DFT results

We ran r²SCAN on PtZn8 (I4/mmm) and found that its electronic density of states near the Fermi level (within about 0.2 eV) is 0.231 states/eV per atom. When cubic BaNbO$_{3}$ (biaxially strained by +1% in the (110) plane) is calculated with PBEsol+DMFT, the largest screened d-shell local moment in the paramagnetic phase is 0.213 μB, the maximum instantaneous local moment of a d shell is 1.490 μB and the m*/m$_{band}$ is 1.259.